DFT results

| Formula | Case | Theory | Remark | Result |
|---|---|---|---|---|
| reaction of the OH⁻ anion with SiF3–OSi(OSiH3)3 (model compound for SiO2) that cleaves the Si–O linkage in water | 3 extra explicit H2O, [etchant] = 1 M, associative pathway | r2SCAN-D4/SMD//B3LYP-D4 | this method missed its lab check | Gibbs energy barrier at 25 °C (largest rise from the reactants or any minimum reached first) 56.6 kJ/mol; log10 of the Eyring rate per bond in s⁻¹ (25 °C, 1 mol/L of etchant) 2.9 |
| aqueous cleavage of the Si-C bond of Si(OH)3-CH2OH (a cluster model of a low-k film, as made or after a plasma) by acid hydrolysis with H3O⁺ | extra explicit H2O: 3, etchant: 1 mol/L, mechanism: dissociative | r2SCAN-D4/SMD//B3LYP-D4 | this method missed its lab check; probably too high, as the hydronium must stay beside the bond | Gibbs energy barrier at 25 °C (largest rise from the reactants or any minimum reached first) 167.1 kJ/mol; log10 of the Eyring rate per bond in s⁻¹ (25 °C, 1 mol/L of etchant) -16.5 |
| the aqueous cleavage of the Sc-N bond of Sc(OH)2(H2O)-NHSc(OH)2(H2O) (a cluster model of ScN) by HF with H3O⁺ | 3 further explicit waters, etchant at 1 mol/L, its parts already together, a path on which the metal first binds the new group | ωB97M-V/C-PCM//B3LYP-D4 | this method missed its lab check; rough, as its top isn't a saddle; the metal has fewer neighbors than in many solids, so may react far more easily than its film; the metal may hold too few waters; ωB97M-V's barriers on metals are below measured ones; forms with a further bridge, which can be much lower, were left out | Gibbs energy barrier at 25 °C (largest rise from the reactants or any minimum reached first) 79.6 kJ/mol; log10 of the Eyring rate per bond in s⁻¹ (25 °C, 1 mol/L of preassociated etchant) -1.2 |
| breaking of the Si-N bond of the SiN_x model cluster Si(NH2)2(OH)-NHSiH3 by the HF/H3O⁺ pair in water | 3 extra explicit H2O, [preassociated etchant] = 1 M, associative alternative to the lowest-energy path found | LC-ωPBE-D3(BJ)/SMD//B3LYP-D4 | this method missed its lab check; ωB97M-V's Si-N barriers are far below those from measured etch rates | Gibbs energy barrier at 25 °C (largest rise from the reactants or any minimum reached first) 40.1 kJ/mol |